RPBE-D3//r2SCAN+rVV10 gives NO on amorphous Al2O3 with fluorine at 7.2 per nm² (coverage 0.90 per nm², intact) (remark: not checked against measurements; one small patch, and a learned potential made the glass; the surface is metastable, as it has a lower form) an electronic adsorption energy ΔE_ads, exothermic negative of -0.43 eV.

ωB97M-V//r2SCAN+rVV10 predicts that OH adsorbed on hydroxylated monoclinic HfO2(-111), with 2.3 terminal OH and 2.3 bridging OH per nm² (coverage 0.76 per nm², intact) (remark: not checked against measurements) has an electronic adsorption energy ΔE_ads, exothermic negative of -1.47 eV.

RPBE-D3//r2SCAN+rVV10 gives F2 on bare TiO2 anatase (101) (coverage 0.86 per nm², intact) (remark: not checked against measurements; at best metastable, as a reacted form is lower in r2SCAN+rVV10) an electronic adsorption energy ΔE_ads, exothermic negative of -0.12 eV.

r2SCAN+rVV10//rev-vdW-DF2 gives HF(ads) on F-precovered Mo(110) with an F areal density of 10.7 × 10^14 cm⁻² (1.12 nm² cell) (remark: the same calculation in rev-vdW-DF2 missed its lab check on clean surfaces; an adsorbed state may be short-lived; the layer has a lower arrangement that the search missed) an adsorbate binding energy (negative = attractive) of -0.64 eV and a change in adsorbate binding energy from the clean surface (positive = weakened, negative = strengthened) of -0.23 eV.

ωB97M-V//r2SCAN+rVV10 predicts that SiMe2(OMe)2 adsorbed on α-cristobalite SiO2(101) with 4.9 single silanols per nm² (coverage 0.61 per nm², intact) (remark: the same calculation in r2SCAN+rVV10 missed its lab check) has an electronic adsorption energy ΔE_ads, exothermic negative of -1.06 eV.

RPBE-D3//r2SCAN+rVV10 gives atomic F adsorbed on Si(111), with one OH on each top Si atom (coverage 0.87 per nm²) (remark: not checked against measurements; an idealized termination; a bond of the surface opens) an electronic adsorption energy ΔE_ads, exothermic negative of -3.52 eV and an E_ads (vs. ½ F2) of -2.54 eV.

vdW-DF2 gives acetic acid adsorbed on TiN(111), with a full layer of O in the places of the next N, and H on one O in three (coverage 1.08 per nm², intact) (remark: not checked against measurements; an idealized termination) an electronic adsorption energy ΔE_ads, exothermic negative of -0.79 eV.

r2SCAN+rVV10//rev-vdW-DF2 gives CO2 adsorbed on Ru(0001) precovered with 5.9 O per nm² (1.02 nm² cell) (remark: the same calculation in rev-vdW-DF2 missed its lab check on clean surfaces) an adsorbate binding energy (negative = attractive) of -0.49 eV.